| compound | symmetry | system | method | remark | result |
|---|---|---|---|---|---|
| Hf(OiPr)4 adsorbed on Ru(0001), with a quarter layer of O in hcp hollows (2×2) | - | molecular adsorbate, areal density 0.57 nm⁻² | rev-vdW-DF2 | - | shortest bond from adsorbate Hf to surface Ru 2.80 Å |
| Sc-doped wurtzite GaN with Sc on 33.3% of cation sites | - | (0001) growth plane, +3% biaxial strain, disorder represented by a single quasi-random Ga₃₂Sc₁₆N₄₈ supercell | PBEsol | not checked against measurements | static permittivity perpendicular to c (at fixed strain) 12.09; static permittivity along c (at fixed strain) 16.96 |
| amorphous indium zinc oxide with an atomic In:Zn ratio of 1:3 | - | In atom (bonded to 5 O; 3.87 Å from the defect) at an O vacancy holding one H (charge -1; as H on metal; the missing O was bonded to 2 In and 2 Zn; nearest metals Zn at 1.8 Å, In at 2.0 Å, In at 2.3 Å, Zn at 2.4 Å and Zn at 3.3 Å) | LAK on r2SCAN geometries | such values missed their lab check, which had only other elements; a learned potential made the glass; it may ionize in a larger cell; metals trap two of the electrons, and in HSE06 such forms are almost never as stable as charge +1 | quadrupole coupling C_Q of ¹¹⁵In 83 MHz |
| reaction H₂* + F* → HF* + H* on Mo(110) precovered with 10.7 F per nm² | - | 1.12 nm² surface supercell | r2SCAN+rVV10//rev-vdW-DF2 | the same calculation in rev-vdW-DF2 missed its lab check on clean surfaces' barriers; an adsorbed state may be short-lived; the layer rearranges into a higher form than its reference, and a lower one may exist; the layer has a lower arrangement that the search missed | activation barrier from the separately adsorbed reactants 1.04 eV |
| a-Al₂O₃ with a surface OH coverage of 7.2 per nm² | - | reaction C6H6N* + H2O → aniline + OH* at a full inhibitor layer of aniline (bound by aniline + OH* → C6H6N* + H2O; 4.5 per nm²), surface cell area 1.11 nm², p = 10 Pa | transition-state theory on HSE06-D3(BJ)//r2SCAN+rVV10 | r2SCAN+rVV10 missed its lab check on layers' densities and losses; a higher saddle may lie on the way; one patch of a glass that a learned potential made; the slab has a lower form | Arrhenius activation energy of the reaction from the adsorbed state (250 °C) 1.25 eV; log10 of the rate constant of the reaction from the adsorbed state in s⁻¹ (250 °C) 1.1; log10 of the reverse rate constant in s⁻¹ (250 °C) 4.1; log10 of the reaction probability per collision (250 °C) -8.5 |
| W | Im-3m | free-standing 0.67 nm thick (110) film, 3 atomic layers, with 7 Cl atoms/nm² adsorbed in an ordered layer on the top face | PBEsol + non-self-consistent spin-orbit coupling on rescaled r2SCAN geometries | - | density of states at the Fermi level (per atom of the conductor) 0.842 states/(eV atom) |
| amorphous oxide with a metal composition of In:Ga:Zn = 1:3:2 | - | O atom (bonded to 2 Ga and 1 Zn; 2.64 Å from the defect) at an O vacancy (charge +2; the missing O was bonded to 2 In and 1 Ga; nearest metals Ga at 2.0 Å, Ga at 2.4 Å, In at 2.4 Å, In at 3.0 Å and Ga at 3.0 Å) | r²SCAN | not checked against measurements; a learned potential made the glass; includes a lasting rearrangement of the glass; without the cell's charged background, about 0.2 eV higher per unit of positive charge; with the core hole its sign may differ | initial-state O 1s binding-energy shift (relative to its element's mean in the defect-free film) -0.40 eV; initial-state O 1s binding-energy shift (relative to the same atom without the defect) 0.16 eV |
| cubic titanium nitride | No. 225 | random substitution of nitrogen by carbon, concentration 12% on the nitrogen sublattice, 5.8 per 100 sites overall | r2SCAN on PBEsol geometries | - | density of states at the Fermi level 0.37 states/(eV atom) |
| gas-phase reaction Si(OMe)3(SMe) → Si(OMe)3 + SMe | - | - | a collision-limit estimate on ωB97M-V//PBE0-D3(BJ) | not checked against measurements | log10 of an upper bound on the high-pressure rate constant in s⁻¹ (200 °C) -24.8; log10 of an upper bound on the high-pressure rate constant in s⁻¹ (300 °C) -17.2; log10 of an upper bound on the high-pressure rate constant in s⁻¹ (400 °C) -11.9 |
| SiO₂/GaN(11̄00) interface with a nearby oxygen vacancy | - | 2.2 Å from interface 2 in a-SiO₂, coordinated by 2 Si | HSE06 | one site in one model | net spin moment (charge state +2) 0.00 μB; shortest distance across the vacancy, Si-Si (charge state +2) 3.46 Å |
| In₂O₃ with an amorphous structure | - | O atom (bonded to 3 In; 3.22 Å from the defect) at interstitial H (charge -1; as a hydroxyl; nearest metals In at 2.7 Å, In at 2.8 Å, In at 2.9 Å, In at 3.0 Å and In at 3.1 Å) | r²SCAN | not checked against measurements; a learned potential made the glass; it may ionize in a larger cell; metals trap two of the electrons, and in HSE06 such forms are almost never as stable as charge +1; without the cell's charged background, about 0.2 eV higher per unit of positive charge; with the core hole its sign may differ | initial-state O 1s binding-energy shift (relative to its element's mean in the defect-free film) -0.22 eV; initial-state O 1s binding-energy shift (relative to the same atom without the defect) -0.08 eV |
| O_i defect in amorphous In-Ga-Zn oxide, cation ratio In:Ga:Zn = 5:1:6 | - | at a site where it rests at charge 0 as a peroxide ion, with O bonded to Zn at 2.05 Å, Zn at 2.16 Å, In at 2.22 Å, and O bonded to Zn at 1.94 Å, Zn at 2.24 Å, In at 2.32 Å, Zn at 2.46 Å | HSE06 | a learned potential made the glass; not checked against measurements, and a related check on crystals missed; a single hole may be bound too weakly; one site in one model | effective correlation energy U -1.00 eV |
| (1̄ 7 6̄)/(2̄ 3 1̄) asymmetric tilt grain boundary with a 33.3° misorientation about [111] in fcc Ir | - | - | r²SCAN | - | excess volume per area 0.36 Å; shortest Ir-Ir distance 2.45 Å |
| isolated system of one neutral scandium atom and one neutral indium atom | - | lowest-lying state found, measured from the free-atom dissociation limit | scalar-relativistic PBE0 | not checked against measurements; the basis may hold a barely bound electron too tightly | interaction energy (0.25 Å apart) 10569.8 eV |
| H₂S on pristine rutile-type SnO₂(110) | - | coverage 0.78 per nm², reacted: split into SH (on Sn) and H (on O), 1 S-H bond opened | rev-vdW-DF2//r2SCAN+rVV10 | not checked against measurements; depends on the slab's thickness | reactive adsorption energy from the gas (negative if exothermic) -1.84 eV |
| amorphous InGaZnO₄ surface at a coverage of 6.9 OH per nm² | - | Cl atom (bonded to B, and to Zn of the surface) of intact adsorbed BCl3, adsorbed at a surface density of 0.86 × 10¹⁴ per cm² | r2SCAN ΔSCF on r2SCAN+rVV10 geometries | not checked against measurements; one small patch, and a learned potential made the glass; the surface is metastable, as it has a lower form; a bond of the surface opens | core-level Cl 2p3/2 binding-energy shift (relative to Cl bonded to B in gaseous BCl3) -2.88 eV; initial-state part of the Cl 2p3/2 shift (relative to Cl bonded to B in gaseous BCl3) -1.00 eV; final-state (screening) part of the Cl 2p3/2 shift (relative to Cl bonded to B in gaseous BCl3) -1.88 eV |
| the aqueous cleavage of the Si-C bond of SiF3-CH3 (a cluster model of a low-k organosilicate) by HF | - | 6 further explicit waters, etchant at 1 mol/L, an alternative to the lowest path found, associative path | r2SCAN-D4/SMD//B3LYP-D4 | this method missed its lab check | Gibbs energy barrier at 25 °C (largest rise from the reactants or any minimum reached first) 131.2 kJ/mol |
| reaction of the OH⁻ anion with Sc(OH)F(H₂O)–OSc(OH)₂(H₂O) (model compound for Sc₂O₃) that cleaves the Sc–O linkage in water | - | 3 additional explicit water molecules, 1 M etchant, hydrolysis | ωB97M-V/SMD//B3LYP-D4 | this method missed its lab check; the metal has fewer neighbors than in many solids, so may react far more easily than its film; the metal may hold too few waters; ωB97M-V's barriers on metals are below measured ones; forms with a further bridge, which can be much lower, were left out | gas-phase electronic part of the Gibbs energy barrier at 25 °C 12.0 kJ/mol; continuum solvation part of the Gibbs energy barrier at 25 °C 29.7 kJ/mol; zero-point part of the Gibbs energy barrier at 25 °C 1.8 kJ/mol; thermal enthalpy part of the Gibbs energy barrier at 25 °C -3.8 kJ/mol; entropic (-TΔS) part of the Gibbs energy barrier at 25 °C 7.1 kJ/mol |
| isolated system of one neutral lutetium atom and one neutral platinum atom | - | lowest-energy electronic solution found | scalar-relativistic r2SCAN | - | highest occupied orbital energy (1.6 Å apart) -3.40 eV; highest occupied orbital energy (1.8 Å apart) -3.54 eV; highest occupied orbital energy (2 Å apart) -3.75 eV |
| gas-phase reaction NH3 + cyclo[OSiH2OSiH2OSiH2] → NH2SiH2OSiH2OSiH2OH | - | second reactant: a molecular model of a siloxane ring of three Si; surface modeled: silica | transition-state theory with Eckart tunneling on PW6B95-D3(BJ)//ωB97X-D3(BJ) | not checked against measurements | log10 of the rate constant in cm³ molecule⁻¹ s⁻¹ (100 °C, high-pressure limit) -29.7; log10 of the rate constant in cm³ molecule⁻¹ s⁻¹ (200 °C, high-pressure limit) -26.1; log10 of the rate constant in cm³ molecule⁻¹ s⁻¹ (300 °C, high-pressure limit) -23.7; log10 of the rate constant in cm³ molecule⁻¹ s⁻¹ (400 °C, high-pressure limit) -22.1 |
| SiH₂ on am-HfO₂ with a surface OH concentration of 6.7×10¹⁴ cm⁻² | - | molecular adsorbate, areal density 0.84 nm⁻² | r2SCAN+rVV10 | not checked against measurements; one small patch, and a learned potential made the glass; at best metastable, as a reacted form is lower in r2SCAN+rVV10; a bond of the surface opens | adsorption energy (negative if bound) -0.96 eV |
| Al(CH3CH(CH2)CH3)3Cl adsorbed on Al-terminated θ-CuAl2(001) | - | - | optB88-vdW//rev-vdW-DF2 | the same calculation in rev-vdW-DF2 missed its lab check | formation energy (against Al(s), CH4(g), HCl(g) and H2(g)) 4.27 eV |
| the first transition state in the aqueous cleavage of the Ge-O bond of Ge(OH)3-OH by HF | - | 3 further explicit waters, etchant at 1 mol/L, associative path; at this point: Ge-F forms and 2 H transfers | ωB97M-V/SMD//B3LYP-D4 | - | Ge-O Wiberg bond order (bond to the leaving group) 0.74; intrinsic atomic orbital charge on the central Ge 1.76 e; intrinsic atomic orbital charge on the leaving O -0.89 e; Ge-F Wiberg bond order (forming bond) 0.16 |
| alpha-gallium oxide | - | As_Ga defect, zero net charge | r2SCAN + T-matrix | not checked against measurements | resonant phonon-scattering frequency 2.8 THz |